- ScInO3 in R3c: PBEsol εs 16.8